DFT results

amorphous indium gallium oxide with an atomic In:Ga ratio of 1:2, O atom (bonded to 1 In and 2 Ga at 1.82 to 2.33 Å), quenched sample no. 8, free of defects / HSE06 on r²SCAN geometries (remark: such values missed their lab check; a learned potential made the glass) / NQCC C_Q for ¹⁷O 6.25 MHz
amorphous In-Ga-Zn oxide (In:Ga:Zn = 10:1:1), O atom (bonded to 2 In and 1 Zn; 3.30 Å from the defect) at an O vacancy holding one H (charge -1; as H on metal; the missing O was bonded to 3 In and 1 Zn; nearest metals In at 2.1 Å, In at 2.1 Å, Zn at 2.2 Å, In at 2.6 Å and Zn at 3.7 Å) / LAK on r²SCAN geometries (remark: such values missed their lab check; a learned potential made the glass; it may ionize in a larger cell; metals trap two of the electrons, and in HSE06 such forms are almost never as stable as charge +1) / NQCC C_Q for ¹⁷O -4.80 MHz
a-InGaZnO (In:Ga:Zn = 3:1:2), O atom (bonded to 3 In and 1 Ga; 3.10 Å from the defect) at an O vacancy with one H 2.8 Å away (charge -1; as H on metal; the missing O was bonded to 1 In, 1 Ga and 2 Zn; the metals nearest to the vacant site are Ga at 1.5 Å, In at 1.8 Å, Zn at 2.7 Å, Zn at 2.9 Å and Zn at 3.0 Å) / HSE06 on r²SCAN geometries (remark: such values missed their lab check; a learned potential made the glass; it may ionize in a larger cell; metals trap two of the electrons, and in HSE06 such forms are almost never as stable as charge +1) / NQCC C_Q for ¹⁷O -3.21 MHz
amorphous indium gallium oxide with an atomic In:Ga ratio of 1:5, O atom (bonded to 1 In and 2 Ga at 1.85 to 2.04 Å), quenched sample no. 5, free of defects / r²SCAN (remark: such values missed their lab check; a learned potential made the glass) / NQCC C_Q for ¹⁷O 5.92 MHz / asymmetry parameter of the nuclear quadrupole interaction 0.43
amorphous indium zinc oxide with an atomic In:Zn ratio of 1:5, O atom (bonded to 1 In and 3 Zn; 3.96 Å from the defect) at interstitial H (charge +1; as a hydroxyl; nearest metals Zn at 2.3 Å, Zn at 2.4 Å, In at 2.5 Å, In at 2.7 Å and Zn at 2.9 Å) / HSE06 on r²SCAN geometries (remark: such values missed their lab check; a learned potential made the glass) / NQCC C_Q for ¹⁷O 2.42 MHz
a-InGaZnO (In:Ga:Zn = 1:2:1), O atom (neighbours Ga at 1.83 Å (which has 4 O), Zn at 1.92 Å (4 O), Ga at 1.97 Å (4 O), Zn at 2.37 Å (5 O); 2.63 Å from the defect) at interstitial H (charge -1; as H on metal; nearest metals Ga at 1.6 Å, Ga at 2.7 Å, Ga at 2.9 Å, Zn at 3.2 Å and Zn at 3.4 Å) / r²SCAN (remark: such values missed their lab check; a learned potential made the glass; usually not the lowest form at this charge) / NQCC C_Q for ¹⁷O 3.91 MHz / asymmetry parameter of the nuclear quadrupole interaction 0.44
amorphous gallium zinc oxide with an atomic Ga:Zn ratio of 1:1, O atom (bonded to 1 Ga and 3 Zn at 1.90 to 2.05 Å), quenched sample no. 5, free of defects / HSE06 on r²SCAN geometries (remark: such values missed their lab check; a learned potential made the glass) / NQCC C_Q for ¹⁷O 1.23 MHz
a-InGaZnO (In:Ga:Zn = 3:1:1), O atom (bonded to 2 In and 1 Zn; 3.66 Å from the defect) at an O vacancy holding one H (charge -1; as H on metal; the missing O was bonded to 3 In and 1 Zn; nearest metals In at 2.0 Å, Zn at 2.2 Å, In at 2.3 Å, In at 2.3 Å and Ga at 3.0 Å) / HSE06 on r²SCAN geometries (remark: such values missed their lab check; a learned potential made the glass; it may ionize in a larger cell; metals trap two of the electrons, and in HSE06 such forms are almost never as stable as charge +1; includes a lasting rearrangement of the glass) / NQCC C_Q for ¹⁷O 6.25 MHz
amorphous indium gallium oxide with an atomic In:Ga ratio of 2:1, O atom (bonded to 3 In and 1 Ga; 3.27 Å from the defect) at an O vacancy (charge 0; the missing O was bonded to 4 In; nearest metals In at 1.6 Å, In at 2.2 Å, In at 2.2 Å, In at 2.6 Å and In at 3.6 Å) / LAK on r²SCAN geometries (remark: such values missed their lab check; a learned potential made the glass; the sign means little, as η is near 1) / NQCC C_Q for ¹⁷O 0.86 MHz
amorphous indium gallium oxide with an atomic In:Ga ratio of 3:1, O atom (neighbours In at 2.02 Å (which has 4 O), In at 2.12 Å (5 O), In at 2.13 Å (6 O); 3.0 Å from the defect) at an O vacancy holding one H (charge +1; as H on metal; the missing O was bonded to 3 In and 1 Ga; nearest metals In at 2.0 Å, In at 2.4 Å, Ga at 2.5 Å, In at 2.6 Å and In at 2.8 Å) / r²SCAN (remark: such values missed their lab check; a learned potential made the glass; includes a lasting rearrangement of the glass) / NQCC C_Q for ¹⁷O 3.10 MHz / asymmetry parameter of the nuclear quadrupole interaction 0.65
a-InGaZnO (In:Ga:Zn = 3:2:1), O atom (of a hydroxyl; neighbours Ga at 1.97 Å (which has 5 O), In at 2.22 Å (6 O), In at 2.47 Å (6 O); H at 0.975 Å; 0.97 Å from the defect) at interstitial H (charge +1; as a hydroxyl; nearest metals Ga at 2.4 Å, In at 2.6 Å, Ga at 2.7 Å, Ga at 2.7 Å and In at 3.2 Å) / r²SCAN (remark: such values missed their lab check; a learned potential made the glass; the sign means little, as η is near 1) / NQCC C_Q for ¹⁷O -5.90 MHz / asymmetry parameter of the nuclear quadrupole interaction 0.87
amorphous indium zinc oxide with an atomic In:Zn ratio of 2:1, O atom (bonded to 2 In and 1 Zn; to 3 In and 1 Zn without the defect; 3.73 Å from the defect) at interstitial H (charge +1; as a hydroxyl; nearest metals Zn at 2.5 Å, In at 2.6 Å, In at 2.6 Å, Zn at 2.7 Å and In at 2.8 Å) / LAK on r²SCAN geometries (remark: such values missed their lab check; a learned potential made the glass) / NQCC C_Q for ¹⁷O 3.52 MHz
amorphous In-Ga-Zn oxide (In:Ga:Zn = 1:3:2), O atom (bonded to 1 In, 2 Ga and 1 Zn; 2.70 Å from the defect) at interstitial H (charge -1; as a hydroxyl; nearest metals Zn at 2.4 Å, Ga at 2.4 Å, In at 2.7 Å, Zn at 2.8 Å and Zn at 2.8 Å) / r²SCAN (remark: such values missed their lab check; a learned potential made the glass; metals trap two of the electrons, and in HSE06 such forms are almost never as stable as charge +1; the sign means little, as η is near 1) / NQCC C_Q for ¹⁷O 2.59 MHz / asymmetry parameter of the nuclear quadrupole interaction 0.94
amorphous Ga-Zn oxide (Ga:Zn = 1:2), O atom (bonded to 1 Ga and 2 Zn; 3.46 Å from the defect) at an O vacancy holding one H (charge +1; as H on metal; the missing O was bonded to 4 Zn; nearest metals Zn at 1.7 Å, Zn at 2.0 Å, Zn at 2.2 Å, Zn at 2.7 Å and Zn at 3.2 Å) / r²SCAN (remark: such values missed their lab check; a learned potential made the glass) / NQCC C_Q for ¹⁷O 5.47 MHz / asymmetry parameter of the nuclear quadrupole interaction 0.40
a-InGaZnO (In:Ga:Zn = 4:2:3), O atom (bonded to 2 In and 2 Zn; 3.57 Å from the defect) at an O vacancy with one H 3.4 Å away (charge -1; as H on metal; the missing O was bonded to 1 In, 1 Ga and 2 Zn; the metals nearest to the vacant site are In at 1.4 Å, In at 2.1 Å, In at 2.1 Å, Zn at 3.0 Å and Ga at 3.4 Å) / HSE06 on r²SCAN geometries (remark: such values missed their lab check; a learned potential made the glass; metals trap two of the electrons, and in HSE06 such forms are almost never as stable as charge +1) / NQCC C_Q for ¹⁷O -3.41 MHz
a-InGaZnO (In:Ga:Zn = 4:1:1), O atom (bonded to 2 In, 1 Ga and 1 Zn; 2.83 Å from the defect) at interstitial H (charge -1; as H on metal; nearest metals Zn at 1.7 Å, In at 1.8 Å, Ga at 2.8 Å, In at 3.3 Å and In at 3.4 Å) / r²SCAN (remark: such values missed their lab check; a learned potential made the glass; usually not the lowest form at this charge) / NQCC C_Q for ¹⁷O -2.47 MHz / asymmetry parameter of the nuclear quadrupole interaction 0.62
amorphous In-Zn oxide (In:Zn = 1:2), O atom (bonded to 4 Zn at 1.96 to 2.09 Å), defect-free, quenched sample 5 / HSE06 on r²SCAN geometries (remark: such values missed their lab check; a learned potential made the glass) / NQCC C_Q for ¹⁷O 2.24 MHz
a-InGaZnO (In:Ga:Zn = 2:3:1), O atom (bonded to 2 In and 2 Ga at 1.89 to 2.42 Å), quenched sample no. 3, free of defects / r²SCAN (remark: such values missed their lab check; a learned potential made the glass) / NQCC C_Q for ¹⁷O 2.05 MHz / asymmetry parameter of the nuclear quadrupole interaction 0.41
amorphous indium gallium oxide with an atomic In:Ga ratio of 1:1, O atom (bonded to 1 In and 2 Ga at 1.83 to 2.14 Å), quenched sample no. 5, free of defects / HSE06 on r²SCAN geometries (remark: such values missed their lab check; a learned potential made the glass) / NQCC C_Q for ¹⁷O 5.72 MHz
amorphous InGaZnO4, O atom (neighbours Ga at 1.84 Å (which has 4 O), In at 2.12 Å (5 O), In at 2.16 Å (5 O); 3.27 Å from the defect) at an O vacancy with one H 3.4 Å away (charge -1; as H on metal; the missing O was bonded to 3 In and 1 Ga; the metals nearest to the vacant site are Ga at 1.5 Å, Zn at 1.9 Å, Ga at 2.2 Å, Zn at 3.2 Å and Ga at 3.3 Å) / LAK on r²SCAN geometries (remark: such values missed their lab check; a learned potential made the glass; metals trap two of the electrons, and in HSE06 such forms are almost never as stable as charge +1) / NQCC C_Q for ¹⁷O 4.73 MHz / asymmetry parameter of the nuclear quadrupole interaction 0.34
a-InGaZnO (In:Ga:Zn = 2:1:3), O atom (bonded to 2 In, 1 Ga and 1 Zn; 3.83 Å from the defect) at interstitial H (charge -1; as a hydroxyl; nearest metals Ga at 2.3 Å, In at 2.7 Å, Zn at 2.7 Å, In at 2.9 Å and In at 3.0 Å) / HSE06 on r²SCAN geometries (remark: such values missed their lab check; a learned potential made the glass; the structure isn't a minimum in HSE06; it may ionize in a larger cell; metals trap two of the electrons, and in HSE06 such forms are almost never as stable as charge +1) / NQCC C_Q for ¹⁷O -2.44 MHz
amorphous indium zinc oxide with an atomic In:Zn ratio of 1:1, O atom (bonded to 2 In and 2 Zn; 2.83 Å from the defect) at an O vacancy with one H 4.2 Å away (charge +1; as H on metal; the missing O was bonded to 3 In and 1 Zn; the metals nearest to the vacant site are In at 2.0 Å, In at 2.3 Å, In at 2.5 Å, Zn at 2.6 Å and Zn at 2.6 Å) / HSE06 on r²SCAN geometries (remark: such values missed their lab check; a learned potential made the glass) / NQCC C_Q for ¹⁷O -2.47 MHz
amorphous Ga-Zn oxide (Ga:Zn = 2:1), O atom (bonded to 2 Ga; to 3 Ga without the defect; 2.19 Å from the defect) at interstitial H (charge -1; as a hydroxyl; nearest metals Ga at 2.4 Å, Ga at 2.6 Å, Ga at 2.9 Å, Zn at 3.0 Å and Ga at 3.1 Å) / r²SCAN (remark: such values missed their lab check; a learned potential made the glass; metals trap two of the electrons) / NQCC C_Q for ¹⁷O -5.10 MHz / asymmetry parameter of the nuclear quadrupole interaction 0.66
a-InGaZnO (In:Ga:Zn = 2:1:2), O atom (bonded to 3 In and 1 Zn; 2.91 Å from the defect) at interstitial H (charge +1; as a hydroxyl; nearest metals In at 2.6 Å, Zn at 2.7 Å, In at 2.7 Å, Ga at 2.7 Å and In at 3.0 Å) / HSE06 on r²SCAN geometries (remark: such values missed their lab check; a learned potential made the glass) / NQCC C_Q for ¹⁷O 2.32 MHz